Computed values

compound, symmetry, functional, formation enthalpy [eV/atom], measured
Y2RuSi, Amm2, RPA@r²SCAN, -0.63, -
PbWO4, Cmcm, GGA-PBEsol, -1.91, PbWO4 (I41/a): formation enthalpy = -1122 kJ/mol (298 K)
tetragonal mercury indium selenide (HgIn2Se4), P-42m, GGA-PBEsol, -0.44, -
tetragonal Cu2InBSe4, I-4, GGA-PBEsol, -0.24, -
tetragonal K2CdGeS4, I-4, SevenNet-0+D3(BJ) (machine-learned potential), -0.96, -
CdRuNiPb, F-43m, SevenNet-0 (machine-learned potential), 0.25, -
tetragonal CdCuTeF, P4/nmm, PBEsol+D3(BJ), -0.76, -
cubic TaRe, Pm-3m, GGA-PBEsol, -0.41, -